DFT results

gaseous SiH2=NH, name: silanimine by ωB97M-V//ωB97X-D3(BJ) (remark: not checked against measurements) → anion vertical detachment energy 1.10 eV
Mo8P5 [Pm, No. 6] by rev-vdW-DF2 (remark: not checked against measurements) → ΔHf (from solid Mo and black phosphorus) -0.50 eV per atom